Simulation summary

crystal & symmetry & system & method & remark & result \\
\hline
CuAgAsO$_{4}$ & I-4, No. 82 & substitutional Pb on the Ag site, 1-in-4 replacement & HSE & doubtful: it relaxed to a cell whose proportions differ from the given one's by over 8% & computed widest gap near the Fermi level 1.973 eV; computed gap between filled and empty levels 0.045 eV; net spin moment of the cell 3 μB; largest spin moment on one atom 0.784 μB \\
Al$_{4}$AgCu$_{3}$Pt$_{2}$Rh$_{2}$Ti$_{4}$ & I-42m, No. 121 & - & HSE & - & computed band gap 0.00 eV \\
AuKC$_{2}$ & P4/mmm, No. 123 & substitutional Hg on the Au site, 1-in-8 replacement & HSE & - & computed widest gap near the Fermi level 2.497 eV; computed gap between filled and empty levels 0.000 eV \\
GaIr$_{2}$Nb$_{2}$Sb & I-42d, No. 122 & - & r²SCAN+rVV10 & - & volume 18.8 Å³/atom \\